{"compound": "the aqueous cleavage of the Ta-O bond of TaO(OH)2-OTaO(OH)2 (a cluster model of Ta2O5) by HF", "system": "2 further explicit waters, etchant at 1 mol/L, a path on which the metal first binds the new group", "method": "LC-ωPBE-D3(BJ)/SMD//B3LYP-D4", "remark": "this method missed its lab check; the change with temperature is unreliable; the vibrations don't confirm a saddle; the metal has fewer neighbors than in many solids, so may react far more easily than its film; the metal may hold too few waters; ωB97M-V's barriers on metals are below measured ones; forms with a further bridge, which can be much lower, were left out", "decadic logarithm of the Eyring–Polanyi rate per bond in s⁻¹ at 80 °C with etchant at 1 mol dm⁻³": 2.8}
{"compound": "gas-phase silylation Rh(Me-amd)(CO)2 + Si2H6 → Rh(SiH3)(CO)2 + SiH3N(C(CH3)(NCH3))(CH3)", "system": "Me-amd: N,N'-dimethylacetamidinate", "method": "PBE0-D3(BJ)//ωB97X-D3(BJ)", "remark": "not checked against measurements", "H(TS) − ΣH(isolated starting reactants) at 298 K for step 1 of 2 on the singlet path [kJ mol⁻¹]": 36.2}